When rhombohedral ordered Ba<sub>0.8</sub>Ca<sub>0.2</sub>Te(11-20) (R-3m, rhombohedral) (9.6 Å thick) is calculated with PBEsol, the surface energy is 0.5 J m⁻². We ran SevenNet-0 (machine-learned potential) on tetragonal Ca<sub>4</sub>Se<sub>5</sub>Y(100) (I4/m, tetragonal) (9.2 Å thick) and found that its surface energy is 0.5 J m⁻².